When B interface diffusion at the Ru(0001) ∥ TiN(111) CSL interface (Ti termination) (matched at 16:13 surface cells, rotated by 13.9°, TiN strained by 0.3% and 0.3%) is calculated with r2SCAN (remark: this method missed its lab check; an idealized interface), the activation energy including any defect formation (along [2-1-10]) is 2.05 eV, the activation energy including any defect formation (along [01-10]) is 2.05 eV, the activation energy in the easiest direction minus the bulk's is 0.30 eV and the activation energy in the easiest direction minus the bulk's, plus the segregation energy is -0.81 eV.
We ran HSE06 on a pair made of a Hf dopant on a Si site and a Mg dopant on a Si site in beta-silicon nitride (charge -1, spin 1/2, about Cs symmetry, nucleus: Si with 4 N at 1.73 to 1.75 Å, 3.23 Å from the atom with the most spin, mean of 2 alike) (remark: the isotropic part lacks core polarization) and found that its isotropic ²⁹Si hyperfine coupling a is 3.06 MHz and its axial ²⁹Si hyperfine coupling b (A∥ = a + 2b) is -0.54 MHz.
When the recoil ejection of AlF(OH) from the surface of non-crystalline Al2O3 with OH, rearranged, then with added HF at an areal density of 0.9 nm⁻² (kick along the outward normal to the group AlF(OH) as a whole, which has 2 Al-O bonds to the surface and whose Al lies 2.05 Å below the highest atom, 1.11 nm² cell at 0 K) is calculated with r2SCAN (remark: a learned potential made the glass; on a coarse k-mesh that may miss the band edges), the calculated band gap of the slab (before the kick) is 4.25 eV.
When the gas-phase protolysis WOCl2I2 + HI → WOClI3 + HCl is calculated with transition-state theory with Eckart tunneling on CCSD(T)//ωB97X-D3(BJ) (remark: the same calculation in ωB97M-V missed its lab check on rates; its basis overbinds saddles with such heavy atoms, so the barrier is probably too low), the log10 of the rate constant in cm³ molecule⁻¹ s⁻¹ (100 °C, high-pressure limit) is -19.2, the log10 of the rate constant in cm³ molecule⁻¹ s⁻¹ (200 °C, high-pressure limit) is -18.0, the log10 of the rate constant in cm³ molecule⁻¹ s⁻¹ (300 °C, high-pressure limit) is -17.2 and the log10 of the rate constant in cm³ molecule⁻¹ s⁻¹ (400 °C, high-pressure limit) is -16.6.
When the fragmentation of surface-bound Ir(CH2CHCH2)3 into surface-bound Ir(CH2CHCH2)2 and CH2CHCH2 on the (111) face of iridium initially covered by 3.1 CH2CHCH2/nm² (1.61 nm² cell) is calculated with rev-vdW-DF2, the Ir-C distance in the transition state (breaking bond) is 2.89 Å, the magnitude of the transition state's imaginary frequency (rigid slab) is 72 cm-1, the net Bader charge on the adsorbate in the transition state is -0.11 e and the zero-point correction to the forward barrier is -0.03 eV.
We ran r2SCAN+rVV10 on the band of the rock of CH3 bonded to N (mixed with the antisymmetric N-C stretch of CH3 bonded to N; torsion of OH bonded to Si; the 2nd highest in wavenumber of 3 such; 8 modes per cell) at the reacting site after the step Zr-O-H* + Hf(NMe2)4 → Zr-O-Hf(NMe2)3* + HNMe2 (earlier: ZrCl4 binds at O-H and loses Cl as HCl, then H2O replaces the grafted group's Cl with OH, releasing HCl (three times)) on α-cristobalite SiO2(101) surface with 4.9 single silanol groups per nm² (1.6 nm² cell) (remark: such values missed their lab check in r2SCAN+rVV10; the product may have lower forms) and found that its harmonic wavenumber of the band's lowest mode is 1082 cm-1 and its harmonic wavenumber of the band's highest mode is 1176 cm-1.
When a near-interface V_Ga at HfO2/GaN(0001) (6.1 Å into the GaN from interface 1, the Ga face, (0001), of GaN against HfO2, at a site bonded to 4 N) is calculated with HISS (remark: one site in one model; a metastable level in HSE06; the same calculation in HSE06 missed its lab check), the transition level above valence band of GaN (-1/-2) is 2.22 eV.
When the gas-phase ion-pair formation e⁻ + CoCp(py) → CoCp⁻ + pyridine⁺ + e⁻ (py: pyridine) is calculated with PBE0-D3(BJ)//ωB97X-D3(BJ) (remark: not checked against measurements; a structure keeps a stray imaginary mode), the thermochemical threshold energy at 0 K is 9.64 eV.